1. CsMoSO6 (P312): PET-OMat-S (machine-learned potential) volume per atom 16.2 A^3/atom
2. tin disulfide (SnS2) (Fd-3m): LDA volume per atom 22.3 A^3/atom
3. Sc5IrIn4 (P4/mmm): MACE-MPA-0 (machine-learned potential) bulk elastic modulus 71 GPa
4. ordered In0.5Al0.5P0.5Sb0.5 (P3m1): BEEF-vdW bulk elastic modulus 51 GPa
5. Sc2FeGa4Sn2 (I4/mmm), +1.5% biaxial strain in the (001) plane, other dimensions held: PBEsol strain energy per atom 4.919 meV per atom, half-trace of the in-plane stress tensor (compression negative) 2.867 GPa
6. BaMgLa2O5 (Immm): MACE-MPA-0 (machine-learned potential) Voigt–Reuss–Hill shear modulus 51.38 GPa, VRH Young's modulus 133.5 GPa, Poisson's ratio (Voigt–Reuss–Hill average) 0.299, v_L (polycrystal) 5.441 km/s, polycrystalline shear wave velocity 2.913 km/s, elastic Debye temperature θ_D 385.8 K
7. HfSe (P63/mmc): LDA E_f -1.25 eV per atom
8. tetradymite-type Bi2Te2Se, uniaxial strain ∥ [1-100]: +0.75%: r²SCAN+D3(BJ) calculated E_g (direct) 0.512 eV [experiment: Bi2Te2Se (R-3m): band gap 0.3 eV (n-type)]
9. ordered AgGaSe0.5Te1.5 (Fmm2): PET-MAD-S 1.6 (machine-learned potential) E_f -0.20 eV per atom
10. NbMoW4CN5 (Pm): MACE-MPA-0 (machine-learned potential) E_f -0.35 eV per atom
11. NiMn2S4 (C2/m): PBEsol (remark: not the ground state) mean Mn-site bond distance (CN = 6) 2.287 Å
12. CdTa2O6 (C2/m): HSE06 theoretical density 7.812 g/cm3, mean nearest-neighbour (NN) spacing 1.915 Å, lattice parameter a 9.989 Å, unit-cell edge length b 3.797 Å, lattice parameter c 7.105 Å, β angle of the conventional unit cell 115.9 degrees
13. CaIrFeP2 (I-4m2): HSE06 (remark: doubtful: it includes the strain energy of another functional's geometry) E_f -0.66 eV per atom
14. TiSHCl (R3m): rVV10 elastic stiffness coefficient c13 10.32 GPa, elastic stiffness coefficient c33 47.89 GPa, elastic stiffness coefficient c44 8.39 GPa, Poisson's ratio (Voigt–Reuss–Hill average) 0.273
15. UCuSn (P63/mmc): HSE06 DOS within ~0.2 eV of E_F 0.478 states/eV per atom, spin polarization P close to the Fermi level 13.97 %, largest atomic spin magnetic moment 2.387 Bohr magnetons
16. ordered Rb0.5K0.5Br0.5I0.5 (P4/mmm): PBEsol E_f -1.73 eV per atom
17. Co3Ni (R-3m), -3% (0001) biaxial strain: PBEsol+DMFT calculated electronic band gap 0.00 eV
18. Y2CuZn4Ga3 (P-4m2): HISS calculated electronic band gap 0.00 eV
19. Ca2MgAsN (P4/mmm): SevenNet-l3i5 (machine-learned potential) volume per atom 19.4 A^3/atom
20. La3LuSc2O9 (P3m1), -2% (0001) biaxial strain: B3PW91 calculated electronic band gap 4.86 eV
21. WV4 (I4/m), (001) in-plane biaxial strain of +2%, no out-of-plane cell relaxation: PET-OMAD-S (machine-learned potential) strain energy per atom 13.04 meV per atom, half-trace of the in-plane stress tensor (compression negative) 7.449 GPa
22. K2AcBiSe4 (P2/m): HSE06 (remark: doubtful) electron effective mass m* 0.30 m0
23. NaLiVF6 (P312): r²SCAN+SOC DOS within ~0.2 eV of E_F 0.851 states/eV per atom, largest atomic spin magnetic moment 1.013 Bohr magnetons, maximum magnitude of the site-projected orbital moment 0.123 Bohr magnetons
24. K2Cd2STeSe (Cm): HSE06 distance from selenium to the closest atom in its first coordination shell 2.714 Å, longest center-to-vertex distance in the Se coordination polyhedron 2.751 Å